When Rb4Mg2PbSn [Amm2, no. 38] is calculated with r2SCAN meta-GGA, the mean Bader charge on rubidium atoms is 0.69 e, the mean Bader charge on magnesium atoms is 1.01 e, the mean Bader charge on lead atoms is -2.36 e and the mean Bader charge on tin atoms is -2.44 e.
When Sc2CoCuIn4 [Amm2, no. 38] is calculated with r2SCAN meta-GGA, the mean Bader charge on scandium atoms is 1.50 e, the mean Bader charge on cobalt atoms is -0.85 e, the mean Bader charge on copper atoms is -0.83 e and the mean Bader charge on indium atoms is -0.33 e.
We ran r2SCAN meta-GGA on Y4Co7Sn6 [Im-3m] and found that its mean Bader charge on yttrium atoms is 1.62 e, its mean Bader charge on cobalt atoms is -0.42 e and its mean Bader charge on tin atoms is -0.59 e.
When KCaNb2O6F [Imma, no. 74] is calculated with r2SCAN meta-GGA, the mean Bader charge on potassium atoms is 0.86 e, the mean Bader charge on calcium atoms is 1.67 e, the mean Bader charge on niobium atoms is 2.92 e, the mean Bader charge on oxygen atoms is -1.26 e and the mean Bader charge on fluorine atoms is -0.83 e.
We ran r2SCAN meta-GGA on Ca8N5 [F-43m, no. 216] and found that its mean Bader charge on calcium atoms is 1.35 e and its mean Bader charge on nitrogen atoms is -2.05 e.
We ran r2SCAN meta-GGA on Li2ZnSiO4 [P21/c] and found that its mean Bader charge on lithium atoms is 0.90 e, its mean Bader charge on zinc atoms is 1.32 e, its mean Bader charge on silicon atoms is 3.31 e and its mean Bader charge on oxygen atoms is -1.61 e.
We ran r2SCAN+rVV10 on ZrIBr2 [Ama2, no. 40] and found that its mean Bader charge on zirconium atoms is 1.79 e, its mean Bader charge on iodine atoms is -0.53 e and its mean Bader charge on bromine atoms is -0.63 e.
When Zr2Zn3In3 [Pmmm, no. 47] is calculated with r2SCAN meta-GGA, the mean Bader charge on zirconium atoms is 1.23 e, the mean Bader charge on zinc atoms is -0.41 e and the mean Bader charge on indium atoms is -0.41 e.
We ran r2SCAN meta-GGA on Ca4SmO(BO3)3 [Cm, no. 8] and found that its mean Bader charge on calcium atoms is 1.62 e, its mean Bader charge on samarium atoms is 2.22 e, its mean Bader charge on boron atoms is 2.40 e and its mean Bader charge on oxygen atoms is -1.59 e.
When LiBeBO3 [P-1, no. 2] is calculated with r2SCAN meta-GGA, the mean Bader charge on lithium atoms is 0.90 e, the mean Bader charge on beryllium atoms is 1.76 e, the mean Bader charge on boron atoms is 2.42 e and the mean Bader charge on oxygen atoms is -1.70 e.
When rutile-type CoF2 is calculated with r2SCAN+U, the mean Bader charge on cobalt atoms is 1.56 e and the mean Bader charge on fluorine atoms is -0.78 e.
We ran r2SCAN meta-GGA on Fe2Co7Ni [C2/m, no. 12] and found that its mean Bader charge on iron atoms is 0.21 e, its mean Bader charge on cobalt atoms is -0.03 e and its mean Bader charge on nickel atoms is -0.18 e.